First-principles data

| Crystal | Symmetry | Functional | Result |
|---|---|---|---|
| ReGaSi | P4/nmm, No. 129 | r2SCAN | nearest-neighbour Re–Si distance 2.53 Å; nearest-neighbour Ga–Si distance 2.64 Å |
| Mn4Fe2P3 | Amm2, No. 38 | r2SCAN | nearest-neighbour Mn–P distance 2.25 Å; nearest-neighbour Fe–P distance 2.39 Å |